Relaxed structures from a DFT study of a free-standing (101) film of 8 cation layers cut from tetragonal (P42/nmc) HfO2; indexed on a 3.6 × 3.6 × 5.2 Å cell, bare

They can include metastable forms, forms that only their symmetry keeps from distorting, and reference structures, such as a clean host or a free molecule. Many lattices were held, and may come from another functional. Learned potentials proposed many of the starting structures, and made any amorphous part.

A film (32 Hf and 64 O atoms), relaxed in r2SCAN+rVV10:
96
Lattice="7.1306 0 0 3.5653 6.2695 0 0 0 36.1" pbc="T T F"
O 3.559 0.254 6.981
O 7.125 0.254 6.981
O 5.347 3.681 7.168
O 8.913 3.681 7.167
Hf 3.564 4.628 7.801
Hf 7.13 4.628 7.801
Hf 1.786 1.407 7.898
Hf 5.351 1.408 7.898
O 3.566 2.305 8.478
O 7.132 2.305 8.477
O 5.344 5.798 8.706
O 8.909 5.798 8.706
O 3.563 4.428 9.866
O 7.128 4.428 9.867
O 1.783 1.645 10.104
O 5.349 1.645 10.104
Hf 3.566 2.541 10.7
Hf 7.131 2.541 10.699
Hf 5.347 5.642 10.755
Hf 8.913 5.642 10.755
O 7.13 0.25 11.335
O 3.565 0.251 11.334
O 5.345 3.755 11.589
O 8.912 3.755 11.589
O 3.563 2.355 12.782
O 7.129 2.355 12.781
O 5.348 5.881 13.064
O 8.912 5.881 13.065
Hf 3.565 0.487 13.647
Hf 7.13 0.487 13.647
Hf 5.347 3.604 13.661
Hf 8.912 3.603 13.661
O 3.565 4.463 14.249
O 7.129 4.462 14.25
O 1.78 1.734 14.528
O 5.347 1.734 14.528
O 3.564 0.314 15.709
O 7.129 0.314 15.71
O 5.347 3.855 15.993
O 8.912 3.856 15.992
Hf 1.781 1.573 16.589
Hf 5.347 1.573 16.589
Hf 3.564 4.715 16.58
Hf 7.13 4.715 16.58
O 3.564 2.431 17.177
O 7.129 2.431 17.177
O 5.347 5.975 17.46
O 8.911 5.975 17.46
O 3.563 4.552 18.64
O 7.129 4.551 18.641
O 1.781 1.826 18.924
O 5.347 1.826 18.923
Hf 3.564 2.683 19.511
Hf 7.129 2.683 19.511
Hf 5.347 5.811 19.521
Hf 8.912 5.811 19.521
O 3.564 0.402 20.108
O 7.129 0.401 20.108
O 5.345 3.942 20.391
O 8.911 3.942 20.391
O 3.563 2.522 21.573
O 7.128 2.523 21.573
O 5.347 6.063 21.851
O 8.912 6.064 21.85
Hf 3.564 0.652 22.439
Hf 7.129 0.652 22.439
Hf 5.347 3.769 22.453
Hf 8.912 3.769 22.453
O 3.564 4.644 23.035
O 7.129 4.644 23.036
O 1.779 1.9 23.318
O 5.346 1.9 23.318
O 3.562 0.501 24.511
O 7.127 0.5 24.512
O 5.347 4.005 24.765
O 8.912 4.005 24.765
Hf 3.565 4.882 25.344
Hf 7.13 4.882 25.345
Hf 1.783 1.714 25.4
Hf 5.348 1.714 25.4
O 3.566 2.611 25.996
O 7.131 2.61 25.996
O 5.344 6.096 26.233
O 8.907 6.096 26.233
O 3.56 4.727 27.393
O 7.125 4.726 27.395
O 1.784 1.949 27.622
O 5.349 1.95 27.622
Hf 3.57 2.849 28.202
Hf 7.136 2.845 28.201
Hf 5.346 5.896 28.298
Hf 8.911 5.896 28.298
O 3.564 0.574 28.932
O 7.129 0.575 28.931
O 5.338 4.001 29.119
O 8.907 4.001 29.118
